First-principles data

We ran rev-vdW-DF2 on a sheet of MgSn3O4 [I4mm] (1 layer) (remark: doubtful: differences from other cells or methods may come from unequal k-meshes, smearings or other settings) and found that its electron effective mass m* is 0.45 m₀.
We ran hybrid DFT (HSE06) on InAlGa3Sb5 [Cm] (remark: doubtful) and found that its extinction coefficient at 589 nm is 0.918.
When HfNbAu [P4/nmm] is calculated with r2SCAN-L, the D(E) averaged from about 0.4 eV below to about 0.4 eV above E$_{F}$ is 0.777 states/eV per atom.
We ran HISS on Nb$_{4}$GaSb$_{2}$ [I4/mcm] and found that its D(E) averaged from about 0.4 eV below to about 0.4 eV above E$_{F}$ is 0.288 states/eV per atom.
We ran r2SCAN+D4 on a neutral As vacancy in CaCu6As2 [P4/mmm] (36-atom cell) and found that its D(E) averaged from about 0.4 eV below to about 0.4 eV above E$_{F}$ is 0.294 states/eV per atom.
We ran MEAM (force field) on the (110) surface of V2Pd3 [I4/mmm] (3.8 Å film) and found that its γ$_{surf}$ is 2.23 J/m2.
We ran DFT (r2SCAN) on Al replacing Sn in HfPd$_{9}$Sn$_{2}$ [P4/mmm] (1 in every 4 substituted) and found that its substitution energy is -0.52 eV.
We ran hybrid DFT (HSE06) on NbW$_{2}$Mo(110) surface [F$\bar{4}$3m] (9.0 Å thick layer) (remark: doubtful: it includes the strain energy of another functional's geometry) and found that its γ$_{surf}$ is 3.33 J/m2.